DFT results

r2SCAN meta-GGA predicts that Ga4C2SSe in I-4 (remark: doubtful: two programs disagree under PBEsol) has a conduction-band effective mass of 0.30 mₑ. vdW-DF2 gives PbB2GeO6 in R-3 a conduction-band effective mass of 0.52 mₑ. r2SCAN meta-GGA gives Ag2CaTe2 in P-3m1 a conduction-band effective mass of 0.15 mₑ. WC predicts that In2TlCsBr4 in P2/m (remark: doubtful) has a conduction-band effective mass of 0.39 mₑ. HSE06 hybrid DFT gives Cu3LiSSe in P3m1 a conduction-band effective mass of 0.32 mₑ. GAM gives Cd2YPO6 in R-3 a conduction-band effective mass of 0.33 mₑ. vdW-DF-cx gives CdY2O4 in Cmcm a conduction-band effective mass of 0.38 mₑ. TASK predicts that TiMg6O8 in Fm-3m (remark: doubtful) has a conduction-band effective mass of 3.63 mₑ.